First-principles data

Task: estimate the HSE06-D3(BJ)//r2SCAN+rVV10 with a ωB97M-V cluster correction result for the reaction O-SiH3* + Me2NNH2 → O-SiH2(NHNMe2)* + H2 (co-reactant's ligand exchange; following O-H* + SiH3(NiPr2) → O-SiH3* + HNiPr2; the grafted Si is bonded to one O of the surface) on hydroxylated α-cristobalite SiO₂(101) (single silanols, 4.9 OH/nm²) (1.63 nm² cell) (remark: r2SCAN+rVV10 missed its lab check on barriers).
Answer: activation energy from the adsorbed state 1.66 eV, saddle-point energy relative to the reactant asymptote 0.73 eV and transition-state energy relative to the adsorbed products 1.66 eV